| compound | symmetry | system | functional | remark | average displacement of first-nearest-neighbor atoms away from the defect site [Å] | maximum host-atom displacement [Å] |
|---|---|---|---|---|---|---|
| GeIn2Te4 | - | neutral Te vacancy (6-fold site) in a sheet, 28-atom cell | DFT (r2SCAN) | doubtful: the cell's symmetry or starting geometry may have kept it from a lower structure | 0.135 | 0.303 |
| AlGa₄In₃P₈ | Pm | neutral antisite gallium on the indium sublattice (Ga_In) (site 2 of 3), 32 atoms per supercell | DFT (PBE) | - | -0.120 | 0.135 |
| wurtzite MgTe | P63mc | neutral Mg vacancy, under -0.75% of biaxial strain in the (0001) plane, 36-atom cell | DFT (PBE) | - | -0.102 | 0.134 |
| Al₆PAs₂Sb₃ | Pm | neutral aluminum monovacancy (V_Al) (site 5 of 6), 48 atoms per supercell | DFT (PBEsol) | - | -0.372 | 0.593 |
| Sc₂YInN₄ | Pmm2 | neutral yttrium monovacancy (V_Y), 32 atoms per supercell | DFT (PBE) | - | 0.128 | 0.234 |
| Ni23B6 | Fm-3m | neutral B vacancy, 29-atom cell | DFT (PBE) | - | -0.010 | 0.029 |
| AlInSc₂O₆ | R3 | neutral antisite indium on the scandium sublattice (In_Sc) (site 1 of 2), 40 atoms per supercell | DFT (PBEsol) | - | 0.046 | 0.064 |
| L12 Pt₃Y | - | neutral platinum monovacancy (V_Pt), 32 atoms per supercell | DFT (PBEsol) | - | -0.028 | 0.103 |
| CdCuSb | F-43m | neutral Cd-on-Cu antisite, 24-atom cell | DFT (PBE) | - | 0.137 | 0.153 |
| Al₄GaP₅ | I4̄ | neutral phosphorus monovacancy (V_P) (next to 4 Al), 30 atoms per supercell | DFT (PBE) | - | -0.219 | 0.272 |
| Cu2SeTe | Pmm2 | neutral Se vacancy, 32-atom cell | r²SCAN+D3(BJ) | - | 0.139 | 0.683 |
| alpha-cadmium sulphate | - | neutral antisite sulfur on the cadmium sublattice (S_Cd), 24 atoms per supercell | DFT (PBEsol) | - | -0.034 | 0.259 |